DFT results

DFT-HSE06 predicts that GeIrPdSiTi2 (space group P2_1, no. 4) ((2,2) superlattice) has a ΔEf of -0.94 eV/atom.
vdW-DF3-opt1 predicts that CGaNbTa (space group Pm, no. 6) ((1,1) superlattice) has a D(E) averaged from about 0.4 eV below to about 0.4 eV above EF of 0.344 states/eV per atom.